Crystal	Symmetry	Case	Theory	Result
lanthanum copper phosphide LaCu₂P₂	-	film, in (101̄1) orientation,, about 12 Å thick (on the ordered crystal's own axes)	PBEsol	lattice parameter a 3.930 Å; b-axis lattice constant 14.95 Å; mean nearest-neighbour (NN) spacing 2.419 Å; distance between the outermost atomic planes 9.553 Å
CaAu₂GeS₂Se₂	C2	Si_Ge defect, 1 in 4	r2SCAN+D3(BJ)	lattice parameter a 10.70 Å; b-axis lattice constant 7.014 Å; lattice constant c 6.395 Å; average of the 4 shortest interatomic distances from the doping site 2.225 Å; per-atom volume change ΔV/V_0 -0.558 %
Co-Pt compound CoPt₄	I4/mmm	Cu_Co defect, 1 in 5	r2SCAN	lattice parameter a 2.732 Å; lattice constant c 19.50 Å; average of the 12 shortest interatomic distances from the doping site 2.682 Å; per-atom volume change ΔV/V_0 0.129 %
yttrium aluminum oxide Y₄Al₄O₁₁	Pm	La_Y defect (site 1 of 4), 1 in 8	r2SCAN	lattice parameter a 5.213 Å; b-axis lattice constant 7.374 Å; lattice constant c 5.315 Å; average of the 8 shortest interatomic distances from the doping site 2.514 Å; per-atom volume change ΔV/V_0 0.962 %
ordered Ga₀.₄Al₀.₆P	I4̄m2	S_P defect (site 1 of 3), 1 in 25	r2SCAN	lattice parameter a 3.868 Å; lattice constant c 27.25 Å; average of the 4 shortest interatomic distances from the doping site 2.443 Å; per-atom volume change ΔV/V_0 -0.268 %
scandium telluride ScTe	P6₃/mmc	Cd_Sc defect, 1 in 16	r2SCAN	lattice parameter a 4.171 Å; lattice constant c 13.70 Å; average of the 6 shortest interatomic distances from the doping site 3.016 Å; per-atom volume change ΔV/V_0 1.544 %
molybdenum gallium selenide Mo₃GaSe₃	P6₃/m	Pb_Ga defect, 1 in 4	r2SCAN	lattice parameter a 8.781 Å; lattice constant c 4.492 Å; average of the 12 shortest interatomic distances from the doping site 3.404 Å; per-atom volume change ΔV/V_0 -0.032 %
Pt-Au-Ag compound PtAuAg₂	Pmm2	Cu_Ag defect (next to 6 Ag, 4 Au and 2 Pt), 1 in 16	r2SCAN	lattice parameter a 2.818 Å; b-axis lattice constant 4.097 Å; lattice constant c 5.733 Å; average of the 12 shortest interatomic distances from the doping site 2.826 Å; per-atom volume change ΔV/V_0 -0.912 %